| crystal | space group | case | theory | remark | result |
|---|---|---|---|---|---|
| Hf₃Te | I4̄ | - | r2SCAN meta-GGA | - | lattice constant a 11.22 Å; lattice constant c 5.595 Å; density 12.51 g/cm³; mean distance to the nearest neighbour 2.870 Å; mean distance from Te to its 9 nearest neighbours 2.930 Å |
| Mg3PdAl3Ge2 | P-62m | (10-10) surface, 5.8 Å film | r2SCAN meta-GGA | - | density of states within about 0.2 eV of the Fermi level 0.317 states/eV per atom |
| Ba₃Pt₇Pd₂ | C2/m | - | r2SCAN meta-GGA | - | density of states within about 0.4 eV of the Fermi level 0.496 states/eV per atom |
| Nb₂Te₃ | P2₁/m | (010) slab, film thickness 7.2 Å | optPBE-vdW | - | density of states within about 0.2 eV of the Fermi level 0.618 states/eV per atom |
| TaSe2 | P-6m2 | La substituting for Ta (site 2 of 3), 1 in 16 | mBEEF | doubtful: the cells may differ in a second way, such as a distortion that only some of them made, so their differences needn't come from the stated change | density of states within about 0.4 eV of the Fermi level 0.545 states/eV per atom |
| HfTa₂Mn₃ | - | slab cut parallel to the (110) plane, slab thickness of about 9 Å | HSE06 hybrid DFT | - | density of states within about 0.2 eV of the Fermi level 0.342 states/eV per atom; spin polarisation near the Fermi level -47.22 %; largest spin moment on one atom 3.510 μB |
| MoAl | Fd3̄m | - | PET-MAD-S 1.6 (machine-learned potential) | - | volume 14.9 Å³ per atom |
| WRuGe2 | Fm-3m | neutral Ru vacancy, 32-atom cell | DFT (PBEsol) | - | density of states within about 0.4 eV of the Fermi level 0.975 states/eV per atom |
| Hf2TaNi | P4/mmm | - | DFT (PBEsol) | - | volume 17.5 Å³ per atom |
| BiInNi₂O₆ | R3 | - | PBEsol+DMFT | - | largest lasting moment of a d shell in the paramagnet 1.193 μB; largest instantaneous moment of a d shell 1.561 μB |
| RaCrS₂ | P4/nmm | - | r2SCAN meta-GGA | - | lattice constant a 4.678 Å; lattice constant c 9.313 Å; density 5.575 g/cm³; mean distance to the nearest neighbour 2.643 Å; shortest distance between two atoms 2.444 Å |
| CuInSn₂ | P4/mmm | - | HISS | doubtful: it relaxed to a cell whose proportions differ from the given one's by over 8% | density of states within about 0.4 eV of the Fermi level 0.341 states/eV per atom |
| Rb2YScS4 | - | (11-20) film, about 8 Å thick, with Cs for the outermost Rb | DFT (PBEsol) | - | mean distance to the nearest neighbour 2.708 Å; height between the outermost atoms 7.129 Å; distance from a replaced site to the nearest atom of the rest of the film 3.406 Å |
| TiPdSi | P-62m | (10-10) surface, 3.7 Å film | r2SCAN meta-GGA | - | work function 4.44 eV |
| PuAl₂ | Fd3̄m | hafnium atom occupying a plutonium lattice site, 1-in-16 replacement | GAM | - | net spin moment of the cell 6.024 μB; largest spin moment on one atom 5.326 μB |
| ScIn₂S₄ | Imma | neutral copper in an interstitial position, 28 atoms per supercell | r2SCAN+SOC | - | density of states within about 0.4 eV of the Fermi level 0.272 states/eV per atom |